Calculated properties

trigonal Mn3TiVZr (#164) by r2SCAN => density 6.44 g/cm³, energy above competing phases 14 meV/atom, cohesive energy 4.27 eV/atom, states at Fermi level 0.64 per eV per atom
rhombohedral GeO5SiZn (#146) by r2SCAN => volume 11.2 Å³ per atom
orthorhombic Bi2Ir3Ta3 (#38) by r²SCAN+rVV10 => net magnetic moment 0.00 μB per atom
ScNb2O6 (P21/c), (10-1) surface by r2SCAN => surface energy 0.97 J/m²
rhombohedral MgN4SrZr2 (#166) by r2SCAN => volume 13.0 Å³ per atom
Ag2BeSiO4 (I-4) by HSE06 => theoretical least direct gap 3.08 eV, theoretical band gap with spin-orbit coupling 2.61 eV
monoclinic Gd2Lu2NiSr2Te5 (#8) by r2SCAN (remark: the magnetic order is undecided) => net magnetic moment 0.00 μB per atom
monoclinic N2Re (#14) by PBEsol => formation energy -0.06 eV per atom
BiNbSbSe6 (P1) by r²SCAN+rVV10 => volume 26.8 Å³ per atom
rhombohedral C3NNb4 (#166) by LDA => volume 10.7 Å³ per atom
orthorhombic GeMnO4Pb (#62) by r²SCAN+U+rVV10 => largest atomic moment 4.15 μB, magnetisation 0.00 T, lead of parallel spins over the best other order -7.3 meV per magnetic atom
half-Heusler BiPdSc (#216) by r2SCAN => density 8.84 g/cm³, energy above competing phases -143 meV/atom, cohesive energy 4.38 eV/atom
orthorhombic Ga2MnSi3 (#60) by r2SCAN => volume 14.2 Å³ per atom
tetragonal Mn2Ti4Y (#139), (101)-oriented surface by r2SCAN => surface energy 1.61 J/m²
tetragonal CrNb5O4W (#123) by r2SCAN => bulk modulus 229 GPa
orthorhombic AlMn9Nb3Sc2 (#74), double counting: fixed, bands: r2scan, kelvin: 600 by r²SCAN+DMFT at 600 K with a fixed double counting => magnetic ions' share of the states at the poorer edge of the gap by DMFT, taken as 0 if there is no gap or a wide band sets it 0.00 %
cubic BaO3Os by PBEsol => volume 12.7 Å³ per atom
trigonal P2Ru2Se (#164) by r²SCAN+rVV10 => volume 15.9 Å³ per atom
2H-AlP by r²SCAN+rVV10 => density 2.35 g/cm³, energy above competing phases -556 meV/atom, cohesive energy 4.37 eV/atom [measured: AlP (zincblende, F-43m): density = 2.401 g/cm³, cohesive energy = 198 kcal/mol]
triclinic GaOSc (#2) by r2SCAN => net magnetic moment 0.00 μB per atom
Cr4Pd (I4/mmm) by r²SCAN+rVV10 => formation energy 0.05 eV per atom
tetragonal Al2Cr4Mn (#139) by r2SCAN => formation energy -0.11 eV per atom
tetragonal MnSi2 (#123) by r2SCAN => density 4.81 g/cm³, energy above competing phases 44 meV/atom, cohesive energy 4.38 eV/atom, states at Fermi level 0.35 per eV per atom [measured: MnSi2 (tetragonal): density = 5.24 g/cm³]
rhombohedral CI2Zr2 (#166) by rev-vdW-DF2 => formation energy -0.98 eV per atom
MgHfO2(OH)2 (P21/c), (001) surface by r²SCAN+rVV10 => ionization potential 6.64 eV
monoclinic P3Sc2Y2Zr (#14) by r2SCAN (remark: the magnetic order is undecided) => largest atomic moment 0.15 μB, magnetisation 0.00 T, size of the spin polarisation at Fermi level 0.00 %, lead of parallel spins over the best other order -3 meV per magnetic atom
Pb2TiO5 (Pnma) by r²SCAN+rVV10 => volume 14.3 Å³ per atom
Re3B (R-3c), (10-14) surface by r2SCAN => work function 4.66 eV
tetragonal OTeZn2 (#92) by r²SCAN+rVV10 => volume 18.9 Å³ per atom
monoclinic CFe6 (#12) by r2SCAN => net magnetic moment 2.14 μB per atom
PaOs3B (P-6m2) by r2SCAN => volume 15.1 Å³ per atom
Na2TeI6 (P21/c) by diffusion Monte Carlo on cohesion (with LDA's fixed nodes) => cohesive energy by diffusion Monte Carlo 2.10 eV per atom